crystal & space group & case & functional & remark & result \\
\hline
β-Si3N4 & P63/m & +1.2% biaxial strain in the (0001) plane & non-SCC DFTB (tight binding) & - & lowest zone-centre optic mode frequency (negative when imaginary) 142.7 cm^-1 \\
Mo2TiWS8 & Pmm2 & - & rev-vdW-DF2 & - & density of states N(E) averaged over approximately E$_{F}$ ± 0.4 eV 0.306 states/eV per atom \\
AlB$_{4}$N$_{5}$ & #160 & -2% biaxial strain parallel to (10-10) & GFN1-xTB (tight binding) & - & cell volume per atom 7 Å³ per atom \\
LaGaAs & #119 & -1% biaxial strain parallel to (100) & PBEsol & - & cell volume per atom 23 Å³ per atom \\
Ni2In-type Cu$_{2}$In & - & - & revPBE & - & cell volume per atom 16 Å³ per atom \\
Sn$_{3}$C$_{2}$Ge & #156 & - & PET-OMat-S (machine-learned potential) & without LO-TO splitting & highest Γ-point phonon frequency 531 cm^-1 \\
Mo$_{6}$TlTe$_{8}$ & #148 & - & SCAN & - & density of states N(E) averaged over approximately E$_{F}$ ± 0.4 eV 0.370 states/eV per atom \\
MgZnPb$_{2}$Sb$_{4}$ & #82 & - & MACE-MPA-0 (machine-learned potential) & - & ΔE$_{f}$ 0.0 eV/atom \\